a metal-ferroelectric-metal stack of (111)-oriented Pca2_1 Hf0.5Zr0.5O2 and Ir(111) electrodes at zero bias (6 cation planes thick, ordered alloy, fcc Ir strained to fit the film, abrupt single-domain model, polarization counted from cubic fluorite, with 1/2 N added for each outermost cation at its top interface, polarized away from the top interface, at the interface that the polarization points toward) was studied in r2SCAN+rVV10 (remark: not checked against measurements), where its N_contacts/A for Hf(film)–Ir(electrode) equals 13.3 per nm², its smallest interatomic separation between film-side Hf and electrode-side Ir equals 2.95 Å and its interatomic distance averaged over Hf(film)···Ir(electrode) contacts equals 3.30 Å.